DFT-r2SCAN predicts that BiTi₂Zr₂Sb(100) surface (I4mm) (film thickness 7.9 Å) has an average DOS within approximately ±0.2 eV of the Fermi level of 1.156 states/eV per atom.
PET-OMat-S (machine-learned potential) gives MoCrCN (P3̄m1) a bulk modulus K of 361 GPa.
DFT-PBEsol predicts that the Ag_Pt defect in Pd₂PtRu₃Si₃ (Pm) (sublattice concentration 1/4) has an average DOS within approximately ±0.4 eV of the Fermi level of 0.706 states/eV per atom.
DFT-PBEsol predicts that Ti₄SrBa₅O₁₄ (Amm2) has an excess enthalpy over a mechanical mixture of I4/mmm Sr₃Ti₂O₇ and I4/mmm Ba₃Ti₂O₇ of 5.291 meV/atom.
r²SCAN+rVV10 gives the Os_Fe defect (6-fold site) in Fe₃O₄ (I4₁/amd) (sublattice concentration 1/12) (remark: doubtful: it includes the strain energy of another functional's geometry) a ΔE_sub of 2.5 eV.
DFT-r2SCAN predicts that a neutral Si vacancy in TiSiO4 (F-43m) (24-atom cell, from the pure elements) has a ΔEf of 17.7 eV.
DFT-r2SCAN gives Si substituting for Cu (site 1 of 2) in Cu3SbS4 (Pmn21) (1 in 12) a ΔE_sub of -0.1 eV.
HSEsol predicts that the Bi_Ca⁰ defect (site 2 of 2) in BiCa₈Sb₅ (I4̄) (supercell of 28 atoms) has an average DOS within approximately ±0.4 eV of the Fermi level of 0.475 states/eV per atom.